Computed values

PBEsol run on Cu₂InMnSe₄ (space group I4̄2m) finished: DOS near EF (about ±0.4 eV) = 0.322 states/eV per atom, spin polarization around the Fermi energy = 75.47 %, largest on-site spin moment = 3.793 Bohr magnetons
LDA run on WSiGe (space group Amm2) finished: DOS near EF (about ±0.4 eV) = 0.380 states/eV per atom
PBEsol run on NiAu₅In₄ (space group P1̄), Ag-for-In substitution (next to 4 Au and 2 Ni), 1-in-12 replacement finished: DOS near EF (about ±0.4 eV) = 0.391 states/eV per atom
OFR2 run on Nb₂F₅ (space group Im3̄m) (remark: doubtful: the average over energy may be far from the value at the Fermi level itself, and can even change the other way) finished: DOS near EF (about ±0.4 eV) = 0.134 states/eV per atom
SCAN+rVV10 run on BaMg₆Ga₄ (space group P6̄m2), neutral Ga vacancy (8-fold site), 33-atom supercell finished: DOS near EF (about ±0.4 eV) = 0.330 states/eV per atom
r2SCAN+D3(BJ)-ATM run on In3Ga2Te5 (space group C2/m), neutral Te-on-Ga antisite, 30-atom cell finished: DOS near EF (about ±0.4 eV) = 0.399 states/eV per atom
TM run on FeCo3Ga2 (space group P4/mmm) finished: DOS near EF (about ±0.4 eV) = 0.433 states/eV per atom, spin polarization around the Fermi energy = 3.69 %, largest on-site spin moment = 2.823 Bohr magnetons
PBEsol run on PdS (space group P3̄m1), biaxially strained by +2% in the (0001) plane finished: DOS near EF (about ±0.4 eV) = 0.576 states/eV per atom
r2SCAN run on Cr₃B₂ (space group P4/mbm), neutral Cr-on-B antisite, 30-atom supercell finished: DOS near EF (about ±0.4 eV) = 0.675 states/eV per atom
HSE06 run on Sr₃Pd₆Bi₂Sb (space group P3̄m1) finished: DOS near EF (about ±0.4 eV) = 0.267 states/eV per atom
r2SCAN run on Zr₃NbTe₈ (space group R3̄m), Sb-for-Nb substitution, 1-in-4 replacement finished: DOS near EF (about ±0.4 eV) = 0.396 states/eV per atom
r2SCAN run on LaPt₂ZnSi (space group P4/nmm) finished: DOS near EF (about ±0.4 eV) = 0.646 states/eV per atom
r2SCAN run on TaNbSn4 (space group I4/mcm), As substituting for Sn, 1 in 16 finished: DOS near EF (about ±0.4 eV) = 0.511 states/eV per atom
HSE06 run on HfZrC2 (space group P3m1), Sc substituting for Zr (site 2 of 3), 1 in 9 finished: DOS near EF (about ±0.4 eV) = 0.123 states/eV per atom
r2SCAN run on BaCoSi (space group P4/nmm), neutral Ba self-interstitial, 24-atom supercell finished: DOS near EF (about ±0.4 eV) = 0.583 states/eV per atom, spin polarization around the Fermi energy = -4.44 %, largest on-site spin moment = 0.388 Bohr magnetons
rMS-RPBEl run on TaMoS₃Te (space group P2/m), Sb-for-Mo substitution, 1-in-4 replacement finished: DOS near EF (about ±0.4 eV) = 0.448 states/eV per atom
LAK run on Fe₂TlS₃ (space group Cmcm), neutral S vacancy (4-fold site), 24-atom supercell finished: DOS near EF (about ±0.4 eV) = 0.449 states/eV per atom, spin polarization around the Fermi energy = 12.63 %, largest on-site spin moment = 3.329 Bohr magnetons
WC run on RhZn₇ (space group Fm3̄m) finished: DOS near EF (about ±0.4 eV) = 0.336 states/eV per atom
optB86b-vdW run on Mg₃Y₃CuZnAl (space group P6̄) finished: DOS near EF (about ±0.4 eV) = 0.787 states/eV per atom
r2SCAN run on Fe₂Co₃ (space group I4/mmm) finished: DOS near EF (about ±0.4 eV) = 0.458 states/eV per atom, spin polarization around the Fermi energy = -40.26 %, largest on-site spin moment = 3.025 Bohr magnetons
HSE06 run on RuRhPt₂Al₄ (space group P4mm), neutral Pt vacancy (next to 8 Al, 5 Pt and 1 Ru), 32-atom supercell finished: DOS near EF (about ±0.4 eV) = 0.218 states/eV per atom
r2SCAN run on TbCo₃B₂ (space group P6/mmm), neutral Tb vacancy, 36-atom supercell finished: DOS near EF (about ±0.4 eV) = 0.690 states/eV per atom, spin polarization around the Fermi energy = -40.41 %, net magnetic moment of the simulation cell (spin only) = 36.88 Bohr magnetons, largest on-site spin moment = 5.909 Bohr magnetons
r2SCAN run on SrPdP (space group I4₁md), B-for-P substitution, 1-in-10 replacement finished: DOS near EF (about ±0.4 eV) = 0.412 states/eV per atom
r2SCAN run on Sc₂Pt₃Al (space group R3̄m), Hf-for-Sc substitution, 12.5% Hf-doped finished: DOS near EF (about ±0.4 eV) = 0.513 states/eV per atom